DFT results

compound  symmetry  system  functional  remark  result  experiment
rhombohedral Cd3Hg2Zn2Te7  R3m  -  DFT (PBE)  -  computed bandgap 0.00 eV  -
monoclinic Ca2ZrTeO6  C2/m  -  DFT (PBE)  -  theoretical density 4.715 g/cm^3; average nearest-neighbour interatomic distance 2.161 Å; a-axis length 10.01 Å; b-axis length 5.869 Å; c-axis length 5.763 Å; lattice parameter β (conventional cell) 124.7 degrees  -
MgSnO2  Imma  -  PBE+D3(BJ)  -  a-axis length 5.531 Å; b-axis length 5.578 Å; c-axis length 8.482 Å; theoretical density 4.442 g/cm^3; average nearest-neighbour interatomic distance 2.057 Å  -
hexagonal niobium diboride  -  -  PET-OMAD-S (machine-learned potential)  -  enthalpy of formation -0.78 eV atom⁻¹  formation enthalpy -251.2 kJ/mol, or -0.8678 eV/atom (298 K)
cubic CsRbSnCl6  F-43m  -  SevenNet-l3i5 (machine-learned potential)  -  bulk modulus 9 GPa  -
GeCSi6  Cm  -  LAK  doubtful: so small a gap may close between the k-points  computed bandgap 0.06 eV  -
monoclinic Sr2BiTaO6  P2_1/c  -  r2SCAN meta-GGA  -  theoretical density 7.357 g/cm^3; average nearest-neighbour interatomic distance 2.141 Å; a-axis length 8.808 Å; b-axis length 5.711 Å; c-axis length 5.933 Å; lattice parameter β (conventional cell) 90.54 degrees  -
tetragonal HfZr4N5  I4/m  -1% uniaxial strain along [001]  DFT-LDA  -  volume per atom 11.5 Å3/atom  -
NiAs-type MoN  P63/mmc  +2.25% uniaxial strain along [0001]  DFT-LDA  -  average DOS within approximately ±0.2 eV of the Fermi level 0.490 states/eV per atom; mean carrier speed at the Fermi energy 6.948 10⁵ m/s; uniaxial stress (+ tensile, − compressive) 16.43 GPa  -
trigonal LuScO3 (lutetium scandate)  P3m1  -  LAK  -  computed bandgap 4.17 eV  -
orthorhombic ZrVPt2Si2  Pmn2_1  no spin  DFT-LDA  -  computed bandgap 0.00 eV  -
HfZrO4  Cmmm  +2.25% shear strain between [100] and [010]  HSE06@PBE  -  computed smallest direct gap 5.549 eV  -
tetragonal Li2TaNbO6  P4/m  -  DFT (PBE)  -  enthalpy of formation -2.57 eV atom⁻¹  -
hexagonal LiSrP  P-62m  -  DFT (PBEsol)  -  C13 28.51 GPa; C33 105.7 GPa; C44 42.64 GPa  -
orthorhombic CoNiCu  Imm2  +3% biaxial strain in the (100) plane  DFT (PBE)  -  average DOS within approximately ±0.2 eV of the Fermi level 1.158 states/eV per atom; mean carrier speed at the Fermi energy 2.396 10⁵ m/s; spin polarization near E_F -72.97 %; largest atomic spin magnetic moment 1.723 Bohr magnetons  -
tetragonal TaAs (tantalum arsenide)  I4_1md  -  rev-vdW-DF2  -  C44 82.37 GPa  -
rhombohedral barium titanate  -  -3% uniaxial strain along [0001]  PW91  -  E_strain 8.669 meV per atom; uniaxial stress (+ tensile, − compressive) -6.852 GPa  -
monoclinic PdBr2 (palladium(II) bromide)  C2/c  +1.2% shear strain between [001] and [010]  GLLB-SC  -  hole effective mass (harmonic mean over directions) 1.691 m_e  -
cubic MgS (magnesium sulfide)  F-43m  -  DFT (PBE)  -  energy relative to the rock-salt phase 53.27 meV per atom  -
rhombohedral GaScO3  R-3  -  MACE-MPA-0+D3(BJ) (machine-learned potential)  -  volume per atom 10.8 Å3/atom  -
cubic W6Mn6B  Fd-3m  -  DFT (PBE)  -  total magnetic moment per atom 0.18 Bohr magnetons per atom  -
ζ-Fe2N-type ditungsten carbide  -  -  r2SCAN meta-GGA  doubtful: it includes the strain energy of another functional's geometry  enthalpy of formation -0.02 eV atom⁻¹  W2C (phase not stated): formation enthalpy -6.3 kcal/mol (298 K, combustion calorimetry)
tetragonal Sc5GaN6  P4/mmm  on the lattice of Sc5InN6  PBE0  -  computed smallest direct gap 1.895 eV  -
antiperovskite Sc3BIn  Pm-3m  -  PET-OMAD-S (machine-learned potential)  -  polycrystalline P-wave velocity 5.636 km s⁻¹; transverse wave speed c_T in a polycrystalline solid 3.294 km s⁻¹; elastic Debye temperature θ_D 401.1 K  -
MnCoNi2B2  Fmm2  -  WC  -  total magnetic moment per atom 0.47 Bohr magnetons per atom  -
HfTiGeSi3  C2  -  DFT-LDA  doubtful: it includes the strain energy of another functional's geometry  enthalpy of formation -0.57 eV atom⁻¹  -
TaCoAl2  I4/mmm  -  DFT (PBE)  not the ground state  total magnetic moment per atom 0.12 Bohr magnetons per atom  -
Nb4AlC3  P63/mmc  -  PET-OMAD-S (machine-learned potential)  -  enthalpy of formation -0.62 eV atom⁻¹  -
W2MoS5Se  -  two-dimensional structure  HSE06@PBE  doubtful  ionization potential 6.00 eV  -
tetragonal FeTe  P4/nmm  -  rev-vdW-DF2  -  free-carrier plasma energy in the c direction 3.406 eV; ρ_0λ averaged over transport directions 20.36 10⁻¹⁶ Ω m²; (ρλ)_ab 21.82 10⁻¹⁶ Ω m²; ρλ along the c-axis 17.96 10⁻¹⁶ Ω m²  -
orthorhombic SiTeO4  Cmmm  -  DFT-LDA  -  volume per atom 10.8 Å3/atom  -
tetragonal SrHfBi2Sb4  P4/mmm  -  DFT (PBEsol)  -  a-axis length 5.176 Å; c-axis length 8.111 Å; theoretical density 8.947 g/cm^3; average nearest-neighbour interatomic distance 3.226 Å; minimum first-shell coordination distance d_min of Sr 3.426 Å; maximum first-shell bond length around strontium 4.056 Å  -